Computed values

Compound; Space group; Method; ΔE(VB1–VB2) [eV]
RbInO2; No. 166; r2SCAN; 0.00